Q: What does SevenNet-l3i5 (machine-learned potential) give for Sn2Pb2GeSTe4 [Imm2] (+0.5% biaxial strain in the (001) plane)?
A: The energy difference ΔE with respect to the unstrained lattice is 0.479 meV/atom and the mean in-plane stress (negative in compression) is 0.468 GPa.

Q: What does MEAM (force field) give for Pt7Ni5 [No. 25] ((010) plane strained biaxially by -2%)?
A: The energy difference ΔE with respect to the unstrained lattice is 9.260 meV/atom and the mean in-plane stress (negative in compression) is -5.452 GPa.

Q: What does DFT-PBEsol give for orthorhombic tridymite (SiO2) [C2221] (+2% uniaxial strain along [100])?
A: The energy difference ΔE with respect to the unstrained lattice is 0.509 meV/atom and the tension-positive uniaxial stress is 1.021 GPa.

Q: What does PET-OMat-S (machine-learned potential) give for kesterite CZTS ((110) plane strained biaxially by +1.6%)?
A: The energy difference ΔE with respect to the unstrained lattice is 4.008 meV/atom and the mean in-plane stress (negative in compression) is 1.939 GPa.

Task: estimate the DFT-PBEsol result for Mg2AgF5 [Cmcm] (-1% biaxial strain in the (001) plane).
Answer: energy difference ΔE with respect to the unstrained lattice 1.025 meV/atom and mean in-plane stress (negative in compression) -1.328 GPa

Q: What does GFN1-xTB (tight binding) give for In5GaAlN7 [No. 160] (uniaxially strained by -1.5% along [0001])?
A: The energy difference ΔE with respect to the unstrained lattice is 1.151 meV/atom and the tension-positive uniaxial stress is -1.865 GPa.

Task: estimate the GFN1-xTB (tight binding) result for SiGe [No. 187] ((10-10) plane strained biaxially by +0.75%).
Answer: energy difference ΔE with respect to the unstrained lattice 1.188 meV/atom and mean in-plane stress (negative in compression) 1.066 GPa

Task: estimate the MACE-MPA-0 (machine-learned potential) result for UFe2P2 [No. 129] (+1.5% (001) biaxial strain, out-of-plane dimension fixed).
Answer: energy difference ΔE with respect to the unstrained lattice 6.780 meV/atom and mean in-plane stress (negative in compression) 5.138 GPa

Task: estimate the PET-OMat-S (machine-learned potential) result for Ba2BiBr [No. 166] ((0001) plane strained biaxially by -1%).
Answer: energy difference ΔE with respect to the unstrained lattice 1.151 meV/atom and mean in-plane stress (negative in compression) -0.412 GPa

Q: What does vdW-DF-C09 give for PbBi2S4 [No. 166] (-3% (0001) biaxial strain, out-of-plane dimension fixed)?
A: The energy difference ΔE with respect to the unstrained lattice is 20.09 meV/atom and the mean in-plane stress (negative in compression) is -4.471 GPa.

Q: What does EAM (force field) give for NiAgCu6 [No. 25] ((010) plane strained biaxially by -1%)?
A: The energy difference ΔE with respect to the unstrained lattice is 1.742 meV/atom and the mean in-plane stress (negative in compression) is -2.346 GPa.

Task: estimate the PET-OMAD-S (machine-learned potential) result for TaCu6Al5 [No. 65] (+2.4% (001) biaxial strain, out-of-plane dimension fixed) (remark: doubtful: it relaxed to a cell whose proportions differ from the given one's by over 8%).
Answer: energy difference ΔE with respect to the unstrained lattice 11.79 meV/atom and mean in-plane stress (negative in compression) 5.604 GPa